GGA-PBEsol gives B_i in beta-N4Si3 (in the q = +1 charge state) (remark: its small supercell probably lowers the symmetry) a separation between boron and its 4th closest neighboring nitrogen atom of 2.41 angstrom, a bond-stretching force constant k between B and its 4th closest N atom of -2.6 eV/Å², a separation between boron and its 5th closest neighboring nitrogen atom of 2.50 angstrom and a bond-stretching force constant k between B and its 5th closest N atom of -2.6 eV/Å².